Calculations on V_O with NH added, near the amorphous SiO2/amorphous InGaZnO4 interface (0.7 Å into the amorphous InGaZnO4 from interface 2) with HSE06 (remark: one site in one model; a lower structure may be missing; not checked against measurements) yield a passivation energy relative to N2 and H2 molecular reservoirs (negative = exothermic), EF at midgap of amorphous InGaZnO4 of 1.15 eV and a ΔE_rxn for passivation from NH3 releasing H2 (exothermic negative), at mid-gap EF of amorphous InGaZnO4 of 2.26 eV.